Simulation summary

Q: What does DFT-r2SCAN give for WPd5Pt6 [Immm]?
A: The calculated band gap with SOC is 0.00 eV.

Q: What does DFT-HSE06 give for BiPPd3 [Imma, orthorhombic]?
A: The calculated band gap with SOC is 0.00 eV.

Task: estimate the r2SCAN+U+rVV10 result for Br8Co2CsPb [R-3, rhombohedral].
Answer: calculated band gap with SOC 0.00 eV

Q: What does r2SCAN+rVV10 give for GaSb4Sr4 [P42/nmc, tetragonal]?
A: The calculated band gap with SOC is 0.00 eV.

Task: estimate the DFT-HSE06 result for Br5La4Re [C2/m, monoclinic].
Answer: calculated band gap with SOC 0.23 eV and calculated spin-orbit-corrected direct band-gap energy 0.23 eV

Q: What does DFT-r2SCAN give for Fe8Nb3Pt [R3m, rhombohedral]?
A: The calculated band gap with SOC is 0.00 eV.

Q: What does DFT-r2SCAN give for AgAuTa [P4/nmm, tetragonal]?
A: The calculated band gap with SOC is 0.00 eV.

Task: estimate the DFT-r2SCAN result for Co6Hf5Sc [Immm, orthorhombic].
Answer: calculated band gap with SOC 0.00 eV

Task: estimate the DFT-r2SCAN result for K2Ga2Sn [I4/mmm].
Answer: calculated band gap with SOC 0.00 eV

Q: What does DFT-r2SCAN give for HfPd5 [Cmmm, orthorhombic]?
A: The calculated band gap with SOC is 0.00 eV.

Q: What does DFT-r2SCAN give for AuPdSrZn [R3m, rhombohedral]?
A: The calculated band gap with SOC is 0.00 eV.

Task: estimate the DFT-r2SCAN result for GdPt2Si2 [P4/nmm, tetragonal].
Answer: calculated band gap with SOC 0.00 eV

Q: What does DFT-r2SCAN give for Ag5PtSc6 [Immm, orthorhombic]?
A: The calculated band gap with SOC is 0.00 eV.

Task: estimate the DFT-HSE06 result for Mg2Ra3Sb4 [C2/m, monoclinic].
Answer: calculated band gap with SOC 0.00 eV

Q: What does DFT-r2SCAN give for HgIr2O6Pd [Cmmm, orthorhombic]?
A: The calculated band gap with SOC is 0.00 eV.

Task: estimate the DFT-r2SCAN result for HfMnSb2 [P-3m1, trigonal].
Answer: calculated band gap with SOC 0.00 eV

Task: estimate the DFT-r2SCAN result for B2Pt2Y [C2/c, monoclinic].
Answer: calculated band gap with SOC 0.00 eV

Task: estimate the DFT-r2SCAN result for Pd7AuP2 [I4/mmm].
Answer: calculated band gap with SOC 0.00 eV

Q: What does DFT-HSE06 give for AuOP2Y2 [C2/m, monoclinic]?
A: The calculated band gap with SOC is 0.00 eV.

Task: estimate the DFT-r2SCAN result for CrNb4W3 [P4/mmm, tetragonal].
Answer: calculated band gap with SOC 0.00 eV

Task: estimate the DFT-r2SCAN result for B2ErIr3 [P6/mmm, hexagonal] (remark: 4f levels left out).
Answer: calculated band gap with SOC 0.00 eV

Q: What does r2SCAN+rVV10 give for Y8Te3Se3S [R-3m]?
A: The calculated band gap with SOC is 0.00 eV.

Q: What does DFT-r2SCAN give for K2CmF7 [C2/c]?
A: The calculated band gap with SOC is 0.22 eV.

Q: What does DFT-r2SCAN give for B6Ir11Mg6 [Pmmm, orthorhombic]?
A: The calculated band gap with SOC is 0.00 eV.